First-principles data

We ran LAK on r2SCAN geometries on an O atom (bonded to 1 In, 2 Ga and 1 Zn; to 2 Ga and 1 Zn without the defect; 3.89 Å from the defect) at an O vacancy (charge +2; the missing O was bonded to 3 Ga; nearest metals Ga at 2.3 Å, Ga at 2.6 Å, Ga at 2.8 Å, Ga at 2.8 Å and Zn at 2.9 Å) in a-InGaZnO (In:Ga:Zn = 1:3:2) (remark: such values missed their lab check; a learned potential made the glass) and found that its electric quadrupole coupling constant C_Q of the O-17 nucleus is 3.89 MHz.
We ran rev-vdW-DF2//r2SCAN+rVV10 on the reaction AcOH → OAc* + H* (by O-H scission; AcOH = acetic acid) on hydroxylated monoclinic ZrO2 (-111) surface with a bridging OH density of 4.5 nm⁻² (A = 1.33 nm² per cell) (remark: not checked against measurements) and found that its reaction energy with the products still adsorbed, referenced to the separated reactants is -1.24 eV.
We ran ωB97M-V/SMD//B3LYP-D4 with no outer waters on the aqueous conversion of [InCl4(H2O)2]⁻ (distorted octahedral, singlet) to [InCl4(H2O)]⁻ (trigonal bipyramidal, singlet) (any H2O consumed or released counted as liquid water) (remark: not checked against measurements) and found that its standard Gibbs free energy change at 25 °C is -2.1 kJ mol⁻¹.
We ran PBE0-D3(BJ) on the gas-phase reaction Ti(NMe2)(OMe)3 → Ti(NMe2)(OMe)2 + OMe (remark: not checked against measurements) and found that its bond dissociation enthalpy at 298 K is 378.3 kJ mol⁻¹ and its reaction entropy at 298 K and 1 bar is 166 J/(mol K).